crystal & symmetry & system & theory & theoretical energy gap [eV] \\
\hline
CH4N2Se & Pnma & on the lattice of CH4N2S & HSE06+D3 & 4.05 \\
Cu$_4$GeSnTe$_6$ & Cm & -0.5% [010] uniaxial strain & DFT (PBEsol) & 0.00 \\